At the HSE level, ordered AgTa0.5Nb0.5O3 in No. 146 shows a calculated energy band gap of 3.6 eV.
At the PBEsol+DMFT level, Mn3Fe2Co in No. 6 shows a calculated energy band gap of 0.0 eV.
According to GGA-PBEsol, Sc3Sb2Te in No. 164 has a formation enthalpy of -1.1 eV/atom.
According to r²SCAN, V9Nb2 in No. 12 (12 GPa) has a density of electronic states g(E) within roughly 0.4 eV on either side of the Fermi level of 1.441 states/eV per atom.
According to GGA-PBEsol, Tl2CaPbBr6 in No. 225 has an average electron effective mass of 0.51 m₀.
At the vdW-DF-cx level, C14H10Cl4FeO2S7 in No. 2 (4 GPa) shows a net magnetic moment μ of 0.1 μB/atom.
According to r²SCAN, VB (vanadium monoboride) in No. 62 has a density of electronic states g(E) within roughly 0.2 eV on either side of the Fermi level of 0.249 states/eV per atom.
At the rVV10 level, C6H8N2O2 in No. 14 ((001) biaxial strain, ε = +1.2%) shows a harmonic average of the effective mass of holes over crystal directions of 2.918 m₀, a total energy per atom referenced to zero strain of 0.188 meV per atom and a half-trace of the in-plane stress tensor (compression negative) of 0.306 GPa.
At the PET-MAD-S 1.6 (machine-learned potential) level, MgIn2SnAs4 in No. 1 shows a cell volume per atom of 28 Å³ per atom.
According to DFT-LDA, RuCu3Ga5 in No. 119 (20 GPa) has a cell volume per atom of 13 Å³ per atom.
According to AM05, SrPt3B in No. 99 has a calculated energy band gap of 0.0 eV.
At the GGA-PBEsol level, Mn2SnAl in P4/mmm shows a density of electronic states g(E) within roughly 0.2 eV on either side of the Fermi level of 0.917 states/eV per atom, an average Fermi velocity of 2.915 10⁵ m/s, an electron spin polarization in an energy window around E_F of -28.73 % and a largest on-site spin moment of 2.259 μB.
At the HSE level, TiNi2Ga in No. 123 ((001) biaxial strain, ε = +0.8%) shows a density of electronic states g(E) within roughly 0.2 eV on either side of the Fermi level of 0.509 states/eV per atom and an average Fermi velocity of 3.810 10⁵ m/s.
At the GGA-PBEsol level, Sc3Pd2Sn4 in P-6 (remark: without LO-TO splitting) shows a top zone-centre optical mode of 190 cm-1.
At the DFT-LDA level, MgScTa in I4mm shows a formation enthalpy of 0.1 eV/atom.
At the PET-MAD-S 1.6 (machine-learned potential) level, AuCuIn2Si4 in P3m1 shows a cell volume per atom of 19 Å³ per atom.
At the r²SCAN level, Pb3SSe2 in No. 12 (Immm ordering) shows an energy difference ΔE with respect to the C2/c ordered configuration of 0.170 meV per atom.
According to WC, FeTe3 in P21/m has a density of electronic states g(E) within roughly 0.2 eV on either side of the Fermi level of 0.730 states/eV per atom.
At the r²SCAN level, NiVO4 in No. 74 ((001) biaxial strain, ε = -1.2%) shows a net magnetic moment μ of 0.2 μB/atom.
At the GGA-PBEsol level, KIrF6 (potassium hexafluoroiridate(V)) in No. 166 (remark: doubtful: two programs disagree under PBEsol) shows a reflectance at 589 nm of 10.44 %, an index of refraction n for 589 nm light of 1.955, an index of refraction n for 193 nm light of 2.308 and an extinction coefficient k at 193 nm of 0.375.
According to DFT-LDA, Mg2HfBiO6 in No. 146 has a calculated energy band gap of 0.0 eV.
According to WC, K2Se5 (potassium pentaselenide) in No. 12 has a calculated energy band gap of 0.7 eV.
According to SevenNet-l3i5 (machine-learned potential), W5Mo4Fe in No. 123 (remark: without LO-TO splitting) has a top zone-centre optical mode of 196 cm-1.
At the HSE level, BaZrO3 in I4/mcm (+6.75% shear strain between [110] and [001]) shows a mean nearest-neighbour (NN) spacing of 2.253 Å, a shortest Zr nearest-neighbour distance of 2.099 Å and a largest Zr–ligand distance in the first coordination shell of 2.101 Å.